First-principles data

r2SCAN run on tetragonal Ba2GeTe2F2 [P-4m2], neutral F vacancy defect (VF) (site 1 of 2), supercell size: 28 atoms finished: mean outward shift of the defect site's first shell of neighbours = 0.186 Å, largest shift of a host atom = 0.324 Å
r2SCAN run on triclinic ordered Mg0.125Cd0.75Hg0.125Te [P1], neutral Te vacancy defect (VTe) (site 1 of 8), supercell size: 32 atoms finished: mean outward shift of the defect site's first shell of neighbours = -0.342 Å, largest shift of a host atom = 1.086 Å
r2SCAN run on Mg2Ir3Zn6 [C2/m], neutral Ir vacancy (next to 2 Mg and 10 Zn), 33-atom cell finished: mean outward shift of the defect site's first shell of neighbours = 0.020 Å, largest shift of a host atom = 0.104 Å
r2SCAN run on monoclinic RuIr [Cm], neutral Ir-on-Ru antisite (IrRu) (site 4 of 5), supercell size: 30 atoms finished: mean outward shift of the defect site's first shell of neighbours = 0.009 Å, largest shift of a host atom = 0.014 Å